DFT results

## Cu6TaO8 (space group I422), (101) surface
r2SCAN meta-GGA results
surface energy σ: 0.6 J/m^2

## ZrAgZn(112̄4) slab (space group P6₃/mmc)
r2SCAN meta-GGA results
surface energy σ: 1.5 J/m^2

## La₃BN₃(210) slab (space group P4/mmm)
GGA-PBEsol results
surface energy σ: 0.9 J/m^2

## Mg₁₂Zn₃GaSe₁₆(112̄0) slab (space group R3m)
r2SCAN meta-GGA results
surface energy σ: 0.5 J/m^2

## TiO2 (space group Pbca), (411) surface
r2SCAN meta-GGA results
surface energy σ: 1.0 J/m^2
experiment: TiO2 (rutile, P42/mnm): mean surface energy = 2.2 J/m² (calorimetry)

## Ba₂In₂O₅(211) slab (space group I4₁22)
r2SCAN meta-GGA results
surface energy σ: 0.8 J/m^2

## MoN₂(101̄2) slab (space group P6̄m2)
r2SCAN meta-GGA results
remark: may be polar
surface energy σ: 2.5 J/m^2

## BaSrTi2O6 (space group R3m), (01-12) surface
r2SCAN meta-GGA results
remark: may be polar
surface energy σ: 1.2 J/m^2